Computed values

GaGe2Bi (space group I-42d) by r2SCAN+rVV10 -> bulk modulus 55 GPa
SrZn(SeO3)2 (space group P21/c) by r²SCAN -> electron effective mass 7.70 m_e